First-principles data

1. MoW₂V₅ (I4/mmm): r2SCAN (remark: metallic, and in good metals electrons carry most of the heat) bulk over shear modulus 4.54, longitudinal sound speed 5.15 km/s, transverse sound speed 2.12 km/s, mean sound speed 2.40 km/s, Debye temperature 296 K, minimum lattice thermal conductivity 0.89 W/(m K)
2. Ru₂DyGe₂ (I4/mmm): r2SCAN (remark: metallic, and in good metals electrons carry most of the heat) bulk over shear modulus 2.26, longitudinal sound speed 4.96 km/s, transverse sound speed 2.62 km/s, mean sound speed 2.93 km/s, Debye temperature 335 K, minimum lattice thermal conductivity 0.84 W/(m K)
3. MgHgTe2 (Pmn21): r²SCAN+rVV10 bulk over shear modulus 3.10, longitudinal sound speed 3.15 km/s, transverse sound speed 1.49 km/s, mean sound speed 1.68 km/s, Debye temperature 154 K, minimum lattice thermal conductivity 0.32 W/(m K)
4. anti-Th3P4-type Y₄Sb₃: r²SCAN+rVV10 (remark: metallic, and in good metals electrons carry most of the heat) bulk over shear modulus 1.91, longitudinal sound speed 4.38 km/s, transverse sound speed 2.43 km/s, mean sound speed 2.71 km/s, Debye temperature 267 K, minimum lattice thermal conductivity 0.56 W/(m K)
5. SnAuNd (P6₃mc): r2SCAN (remark: metallic, and in good metals electrons carry most of the heat) bulk over shear modulus 1.87, longitudinal sound speed 3.71 km/s, transverse sound speed 2.07 km/s, mean sound speed 2.31 km/s, Debye temperature 235 K, minimum lattice thermal conductivity 0.51 W/(m K)
6. MoSr₃N₄ (Pmn2₁): r2SCAN bulk over shear modulus 5.09, longitudinal sound speed 4.65 km/s, transverse sound speed 1.83 km/s, mean sound speed 2.08 km/s, Debye temperature 231 K, minimum lattice thermal conductivity 0.64 W/(m K)
7. C₇H₇N₂O₈Pr (P-1): r²SCAN+rVV10 bulk over shear modulus 2.30, longitudinal sound speed 4.31 km/s, transverse sound speed 2.26 km/s, mean sound speed 2.53 km/s, Debye temperature 349 K, minimum lattice thermal conductivity 1.1 W/(m K)
8. NiCuF₄ (Pc): r²SCAN+U bulk over shear modulus 2.96, longitudinal sound speed 5.45 km/s, transverse sound speed 2.63 km/s, mean sound speed 2.96 km/s, Debye temperature 395 K, minimum lattice thermal conductivity 1.2 W/(m K)
9. Cu3Au-type Ir₃Hf: r2SCAN (remark: metallic, and in good metals electrons carry most of the heat) bulk over shear modulus 1.79, longitudinal sound speed 5.06 km/s, transverse sound speed 2.87 km/s, mean sound speed 3.19 km/s, Debye temperature 382 K, minimum lattice thermal conductivity 0.97 W/(m K)
10. Y2CoZn16 (R3m): r2SCAN (remark: metallic, and in good metals electrons carry most of the heat) bulk over shear modulus 1.72, longitudinal sound speed 4.83 km/s, transverse sound speed 2.76 km/s, mean sound speed 3.07 km/s, Debye temperature 368 K, minimum lattice thermal conductivity 0.93 W/(m K)
11. PtCa₂N₂ (I4/mmm): r2SCAN bulk over shear modulus 1.69, longitudinal sound speed 5.19 km/s, transverse sound speed 2.98 km/s, mean sound speed 3.31 km/s, Debye temperature 391 K, minimum lattice thermal conductivity 0.97 W/(m K)
12. CuCeSe₂ (P2₁/c): r2SCAN bulk over shear modulus 1.88, longitudinal sound speed 4.07 km/s, transverse sound speed 2.27 km/s, mean sound speed 2.53 km/s, Debye temperature 265 K, minimum lattice thermal conductivity 0.59 W/(m K)